compound, symmetry, system, theory, remark, formation energy [eV per atom]
HfPdSi, Pnma, -, DFT (r2SCAN), -, -0.98
MgY3C, "Pm-3m, no. 221", -, BLYP, doubtful: it includes the strain energy of another functional's geometry, -0.32
Hf2InN, "R-3m, no. 166", -, MACE-MPA-0 (machine-learned potential), -, -1.03
Si2Ge2N4SO, Cm, 2 + 2 superlattice, DFT (r2SCAN), -, -0.96
LiCuGeSe3, "P1, no. 1", periodic 1/1 multilayer, PET-OMAD-S (machine-learned potential), -, -0.49
YGe3, "Cmcm, no. 63", -, r2SCAN+SOC, -, -0.48
Ir2Ni3, "I4/mmm, no. 139", -, DFT-PBEsol, -, 0.05
Cr2FeGa, "Immm, no. 71", -, DFT-PBEsol, -, -0.06